Simulation summary

Compound; System; Functional; Remark; ¹⁷O C_Q [MHz]; EFG tensor asymmetry
InGaZnO4 in the amorphous phase; "O atom (bonded to 2 Ga and 1 Zn; 3.90 Å from the defect) at interstitial H (charge -1; as H on metal; nearest metals Zn at 1.8 Å, In at 2.0 Å, Ga at 2.8 Å, Ga at 3.1 Å and In at 3.2 Å)"; r2SCAN meta-GGA; "such values missed their lab check; a learned potential made the glass; usually not the lowest form at this charge"; 5.96; 0.56